Computed values

Li3CuB4C4 (space group P2/m) (+3% uniaxial strain along [001], other dimensions held) was studied in PBEsol0, where its calculated band gap equals 1.50 eV.

Within GGA-PBEsol, Ta2Nb2AsP3 (space group C2) (-3% uniaxial strain along [010], other dimensions held) is found to have a calculated band gap of 0.00 eV.

Ge₄PbSi₂Sn (space group #82) (biaxially strained by -1% in the (001) plane) was studied in HSE06 hybrid DFT, where its calculated band gap equals 0.49 eV.

In experiments on BN (P63/mmc), the band gap is 5.9 eV (h-BN, approximate). Within HSE06 hybrid DFT, h-BN (space group #194) is found to have a calculated band gap of 4.77 eV.

As measured, GeNb3 (Pm-3n) has a band gap of 0 eV (A15, a metal, no gap). Within GGA-PBE, A15 GeNb₃ is found to have a calculated band gap of 0.00 eV.

Within HSE06 hybrid DFT, TaVSe₅ (tantalum vanadium selenide) (space group #6) is found to have a calculated band gap of 0.72 eV.

As measured, unstrained MgO (rock-salt, Fm-3m) has a band gap of 7.8 eV (approximate). MgO (magnesium oxide) (biaxially strained by +3% in the (111) plane) was studied in GGA-PBE, where its calculated band gap equals 3.83 eV.

Within GGA-PBE, ordered Mg₀.₂₅Cd₀.₂₅Zn₀.₅Se (space group #6) ((001) plane strained biaxially by +1.6%, remaining dimensions unchanged) is found to have a calculated band gap of 1.02 eV.